Computed values

With r2SCAN, we obtain for a (31-1)-oriented FeO surface (C2/c) an ionization potential (IP) of 3.43 eV.

With AFQMC on cohesion (with the RPA's size correction), we obtain for PbS2 (P-3m1) an atomisation energy per atom calculated with AFQMC of 3.179 eV/atom and a relative correlation contribution to the cohesive energy of 67 %.